Crystal & Space group & System & Functional & Relaxation volume change ΔV$_{rel}$ on pairing [Å3] & Maximum host-atom displacement [Å] & Bader charge on Ag [e] & Shortest silver-copper distance [Å] & Displacement of Ag from the ideal lattice site [Å] & Bader charge on F [e] \\
\hline
Cu & No. 225 & Ag-F complex formed by replacing two Cu atoms with one Ag and one F, 108-site supercell, 2.80 Å apart, on lattice sites 2.53 Å apart, sharing no host neighbours & r2SCAN & -0.4 & 0.12 & -0.10 & 2.58 & 0.11 & -0.75 \\